{"compound": "N on O's site near the interface of amorphous Al2O3 on amorphous InGaZn4O7", "system": "0.3 Å into the amorphous Al2O3 from interface 1", "method": "DFT-HSE06", "remark": "one site in one model; a metastable level; the glass itself may hold the carrier; includes a wider rearrangement of the stack; this method missed its lab check", "transition level above valence band of amorphous InGaZn4O7 (+3/+2) [eV]": 0.67}
{"compound": "zinc substituting for hafnium near the interface of amorphous HfO2 on amorphous InGaZn4O7", "system": "1.7 Å from interface 1 in a-HfO2, coordinated by 7 O", "method": "DFT-HSE06", "remark": "one site in one model; the glass itself may hold the carrier; includes a wider rearrangement of the stack; this method missed its lab check", "transition level above valence band of amorphous InGaZn4O7 (-1/-2) [eV]": 0.84, "transition level below conduction band of amorphous InGaZn4O7 (-1/-2) [eV]": 1.64, "transition level above valence band of amorphous HfO2 (-1/-2) [eV]": 0.59, "transition level below conduction band of amorphous HfO2 (-1/-2) [eV]": 4.96}